(21-31) twin boundary of TiB2 with the AlB2 structure; r²SCAN; minimum B-B distance: 1.72 Å; closest B-Ti approach: 2.24 Å; minimum Ti-Ti distance: 2.50 Å